Calculated properties

crystal; symmetry; system; method; result
Ti2Ni3; C2/m; -; WC; electronic DOS in a window of about ±0.2 eV centered on the Fermi energy 0.938 states/eV per atom
BaHgZn2Ga; Imm2; at 2 GPa; HSE06; electronic DOS in a window of about ±0.2 eV centered on the Fermi energy 0.438 states/eV per atom
Mg2AuInSe4; Cm; -; SG4; electronic DOS in a window of about ±0.2 eV centered on the Fermi energy 0.062 states/eV per atom
TiVGe; P4/nmm; -; r2SCAN; "electronic DOS in a window of about ±0.2 eV centered on the Fermi energy 0.527 states/eV per atom; directionally averaged bare plasma frequency 3.845 eV; ħω_p,ab 4.248 eV; Drude plasma energy ħω_p along the c axis 2.874 eV; ρ × λ (directional average) 13.56 10⁻¹⁶ Ω m²; resistivity–mean free path product in the basal plane 11.75 10⁻¹⁶ Ω m²"
TiMo2NbC2; Pm; -; LDA; electronic DOS in a window of about ±0.2 eV centered on the Fermi energy 0.434 states/eV per atom
W2Al; P6_3/mmc; -; TPSS; electronic DOS in a window of about ±0.2 eV centered on the Fermi energy 0.692 states/eV per atom
Mo4Rh3Pt; Fmm2; -; LDA; electronic DOS in a window of about ±0.2 eV centered on the Fermi energy 0.650 states/eV per atom
MoVIr2; P4/mmm; -; TM; "electronic DOS in a window of about ±0.2 eV centered on the Fermi energy 0.884 states/eV per atom; Fermi-surface average of vF 4.508 10⁵ m/s"
lithium monoboride (LiB); P6_3/mmc; in the IrB lattice; r2SCAN+SOC; "electronic DOS in a window of about ±0.2 eV centered on the Fermi energy 0.412 states/eV per atom; Fermi-surface average of vF 6.228 10⁵ m/s"
HgSnSe; Cmme; -; rev-vdW-DF2; electronic DOS in a window of about ±0.2 eV centered on the Fermi energy 0.119 states/eV per atom
Pt4Cu3; R3; -; rMS-RPBEl; electronic DOS in a window of about ±0.2 eV centered on the Fermi energy 0.804 states/eV per atom
BaZnAuGa2; Imm2; in the BaMgAuGa2 lattice; HSE06; electronic DOS in a window of about ±0.2 eV centered on the Fermi energy 0.405 states/eV per atom
AgNi4Sn; F-43m; -; optB86b-vdW; electronic DOS in a window of about ±0.2 eV centered on the Fermi energy 1.100 states/eV per atom
TaNb2Au6; R-3m; P = 4 GPa; LDA (VWN); electronic DOS in a window of about ±0.2 eV centered on the Fermi energy 0.294 states/eV per atom
Zr2TaSe4Te2; P3m1; -; LDA; electronic DOS in a window of about ±0.2 eV centered on the Fermi energy 0.408 states/eV per atom
Zr2FeZn; P4/mmm; -; TASK; "electronic DOS in a window of about ±0.2 eV centered on the Fermi energy 0.607 states/eV per atom; Fermi-surface average of vF 3.532 10⁵ m/s; DOS spin polarization near EF -18.77 %; largest atomic spin magnetic moment 2.318 μ_B"
Pt2CuAl; Fm-3m; -; LDA; "electronic DOS in a window of about ±0.2 eV centered on the Fermi energy 0.458 states/eV per atom; Fermi-surface average of vF 6.205 10⁵ m/s; total energy with respect to the I4/mmm structure 57.36 meV atom⁻¹"
AuMnS2; R-3m; in the AuCoS2 lattice; TASK; "electronic DOS in a window of about ±0.2 eV centered on the Fermi energy 0.436 states/eV per atom; Fermi-surface average of vF 3.263 10⁵ m/s; DOS spin polarization near EF 53.34 %; largest atomic spin magnetic moment 3.708 μ_B"
Ta2AuZn; Cmm2; -; rSCAN; "electronic DOS in a window of about ±0.2 eV centered on the Fermi energy 0.577 states/eV per atom; Fermi-surface average of vF 4.929 10⁵ m/s"
TiCuGe; P-62m; -; r2SCAN-L; electronic DOS in a window of about ±0.2 eV centered on the Fermi energy 0.866 states/eV per atom
NiPd3Co4; C222; -; r2SCAN; "electronic DOS in a window of about ±0.2 eV centered on the Fermi energy 0.749 states/eV per atom; DOS spin polarization near EF -67.86 %; largest atomic spin magnetic moment 2.124 μ_B"
Zr2NbRh; P4/mmm; -; r2SCAN; "electronic DOS in a window of about ±0.2 eV centered on the Fermi energy 0.960 states/eV per atom; Fermi-surface average of vF 3.634 10⁵ m/s; directionally averaged bare plasma frequency 4.964 eV; ħω_p,ab 5.443 eV; Drude plasma energy ħω_p along the c axis 3.830 eV; ρ × λ (directional average) 9.284 10⁻¹⁶ Ω m²"
WNi2; Immm; ε_biax = +2% in the (001) plane; WC; "electronic DOS in a window of about ±0.2 eV centered on the Fermi energy 0.626 states/eV per atom; Fermi-surface average of vF 4.159 10⁵ m/s"
TiAuZnGa; Pmmm; -; HSE06; "electronic DOS in a window of about ±0.2 eV centered on the Fermi energy 0.423 states/eV per atom; Fermi-surface average of vF 5.536 10⁵ m/s; Hill shear modulus 55.19 GPa; aggregate Young's modulus Y (VRH) 144.7 GPa; Poisson's ratio from the Hill-averaged bulk and shear moduli 0.311; longitudinal acoustic velocity (polycrystalline average) 4.484 km/s"